Simulation summary

We ran rev-vdW-DF2 on adsorbed CH$_{3}$C(O)O on Rh(111) and found that its minimum adsorbate–surface O–Rh distance is 2.08 Å, its longest carbon-hydrogen bond length in the adsorbate is 1.10 Å, its internal C-C bond length of the adsorbate is 1.51 Å and its carbon–oxygen bond length in the adsorbate is 1.27 Å.